First-principles data

mTASK gives a Ru substitutional on Rh in RhBO₃ in R3̄c (sublattice concentration 1/8) a M_tot per cell of 1 μ_B and a maximum local spin moment of 0.893 μ_B.